Computed values

At the LDA level, the (11-20) face of trigonal ordered HgS0.5Se0.5 (space group No. 156) (8.5 Å thick) (remark: doubtful: it includes the strain energy of another functional's geometry) shows an E_surf of 0.26 J/m^2.

At the PBE level, wolframite-type ScTaO4 (space group No. 13) (remark: doubtful: it includes the strain energy of another functional's geometry) shows a ΔH_f of -3.23 eV/atom.

At the PBE level, the (001) face of orthorhombic CeFeNiSi (space group No. 63) (8.0 Å thick) (remark: doubtful) shows a calculated band-gap energy of 0.00 eV.

At the LDA level, cubic Cs2ScInF6 (space group No. 225) shows a calculated band-gap energy of 4.07 eV.